Calculated properties

a-Ga<sub>2</sub>O<sub>3</sub>, O atom (neighbours Ga at 1.86 Å (which has 4 O), Ga at 1.90 Å (5 O), Ga at 2.02 Å (6 O)), pristine structure from quench run 8, 1 eV line broadening, absolute energy scale set by the measured peak of ZnO
functional: r2SCAN with half a core hole
remark: not checked against measurements; a learned potential made the glass
O K-edge absorption intensity at the top of peak 1 of 3 (as a cross section): 1.03 Mb
maximum cross-section σ<sub>max</sub> of O K-edge absorption peak 2 of 3: 1.48 Mb
σ<sub>peak</sub> (O K-edge XAS, peak 3 of 3): 0.43 Mb